Computed values

Compound  Symmetry  Case  Functional  Surface energy per unit area [J/m2]
Co4Mg9Y11 (110)  Cmmm, orthorhombic  -  r²SCAN  1.01
Ti2Si (211)  I4/mcm, tetragonal  -  GGA-PBEsol  2.38
Zr6Sb2N (101)  C2/m, monoclinic  -  r²SCAN  1.71
Hg2ZnS3  Cmc21  (100) surface  r²SCAN  0.23
Sn2Li2S3 (10-1)  C2/m, monoclinic  -  r2SCAN+rVV10  0.40
CdAg2SiS4 (010)  Pmn21, orthorhombic  -  r²SCAN  0.22
ZrPbO3 (100)  I4/m, tetragonal  -  r²SCAN  0.42
Ni2MgY2 (310)  P4/mbm, tetragonal  non-spin-polarized  r²SCAN  1.23
RbFe2P2  I4/mmm  (001) surface  r²SCAN  0.38
MgPt5  Cmmm  (010) surface  r²SCAN  1.89
Zn3Pd2Sr (11-20)  P6/mmm, hexagonal  -  r²SCAN  1.00
LaScCu4  P6/mmm  (10-12) surface  r²SCAN  1.19
Sc3AlO  Pm-3m  (111) surface  r2SCAN+rVV10  1.62
AlYC (011)  Cmcm, orthorhombic  -  vdW-DF3-opt2  1.51
Cd4CaTe5 (11-20)  P3m1, trigonal  -  r2SCAN+rVV10  0.34
Pd6La2P3 (10-10)  P-62m, hexagonal  -  r²SCAN  1.08
Sn2Pd3Ca (100)  C2/m, monoclinic  -  r²SCAN  0.90
Ga2Fe5Si (001)  P4/mmm, tetragonal  -  r²SCAN  1.81
Lu3C2Sb (10-12)  P63/mmc, hexagonal  -  r²SCAN  1.35
AlGd3O (111)  Pm-3m, cubic  -  r²SCAN  1.14
Bi3AsSe3 (10-1)  P21/m, monoclinic  -  r²SCAN  0.16
layered LiMoO2  R-3m  (0001) surface  r²SCAN  0.10
Be2ZnS3 (310)  Cmc21, orthorhombic  -  r²SCAN  0.58
Mg4ZrN4  P-1  (10-1) surface  r²SCAN  1.29